Computed values

C2/c LaNbO4(110) on Fm-3m Rb2O(100) by r²SCAN+rVV10 => work of separation 1.51 J/m², shortest distance across 2.20 Å, interface dipole 2.56 eV
SrMg (110)/Sn (100) interface by r²SCAN+rVV10 => work of separation 1.51 J/m², shortest distance across 3.00 Å, contact potential -1.16 eV
cubic CdSe (110)/Mg2PN3 (100) interface by r²SCAN+rVV10 => work of separation 0.62 J/m², shortest distance across 2.27 Å, interface dipole 1.70 eV
P63/mmc Ru(0001) on P42/mnm MgTa2O6(101) by r²SCAN+rVV10 (remark: this method failed a lab check: work of separation) => work of separation 0.96 J/m²